Calculated properties

- isolated neutral Si–Ga atom pair, lowest electronic state found, head-on collision, vs. center-of-mass energy: scalar-relativistic ωB97M-V (remark: not checked against measurements) distance of closest approach at 1000 eV 0.4728 angstrom, distance of closest approach at 3000 eV 0.3151 angstrom